First-principles data

* AgAuP2O4 (space group Pm), 1 + 1 superlattice: r2SCAN+D3(BJ) average volume per atom 14.8 Å³/atom
* Nb2RuPt3 (space group R-3m, no. 166): DFT (PBEsol) density of states within about 0.4 eV of the Fermi energy 1.193 states/eV per atom
* Zr8Cu2AsP (space group P4/m), 2 + 2 superlattice: MS-B86bl density of states within about 0.4 eV of the Fermi energy 0.887 states/eV per atom
* RbBaP (space group F-43m, no. 216): DFT (PBEsol) average volume per atom 37.9 Å³/atom
* AlGaSSe2 (space group Imm2), 1 + 1 superlattice: hybrid DFT (HSE06) calculated band gap Eg 2.91 eV
* Ta5VPdAu (space group Pmm2), 1 + 1 superlattice: DFT (PBEsol) total magnetic moment per atom 0.14 Bohr magnetons per atom
* Pd6CuAuIn2 (space group P-1, no. 2), superlattice, 2/2 stacking: hybrid DFT (HSE06) density of states within about 0.4 eV of the Fermi energy 0.278 states/eV per atom
* chalcopyrite copper thiogallate (space group I-42d, no. 122): r2SCANh median energy of optical excitations 6.658 eV
* BiSbNb2O8 (space group Cm, no. 8), superlattice, 1/1 stacking: MS0 (remark: doubtful) electron band mass 1.68 mₑ
* MoCr5 (space group Cmmm, no. 65): SevenNet-0 (machine-learned potential) average volume per atom 12.3 Å³/atom
* AlGaSe3 (space group Pmm2), 1 + 1 superlattice: DFT (PBEsol) K0 32 GPa
* TaNbAsP (space group Cm, no. 8), superlattice, 1/1 stacking: PET-MAD-S 1.6 (machine-learned potential) θD from elastic constants 420.9 K
* Pt4NiCu3 (space group P4/mmm, no. 123): DFT (PBEsol) density of states within about 0.4 eV of the Fermi energy 1.044 states/eV per atom, spin polarisation in the vicinity of the Fermi level -15.57 %, max. atomic spin moment ms 0.791 μ_B, magnetocrystalline anisotropy per atom (positive favours an easy axis over an easy plane) -0.204 meV atom⁻¹, MAE per unit volume (positive for easy-axis anisotropy) -2.486 MJ/m³, orbital moment of the most magnetic element 0.031 μ_B
* MnAsTe2 (space group P-3m1, no. 164), superlattice, 3/3 stacking: DFT (r2SCAN) (remark: doubtful: it includes the strain energy of another functional's geometry) formation energy -0.11 eV/atom
* CeSeBr (space group P4/nmm): DFT (PBEsol) formation energy -1.74 eV/atom
* MgAu2Ga (space group P63/mmc, no. 194): PBEsol+D3(BJ) density of states within about 0.4 eV of the Fermi energy 0.213 states/eV per atom